DFT results

We ran r2SCAN on FeNb$_5$ [No. 123] and found that its volume is 17.0 Å³ per atom. When Zn$_3$MgTe$_2$SSe [No. 38] is calculated with HSE06, the volume is 26.0 Å³ per atom.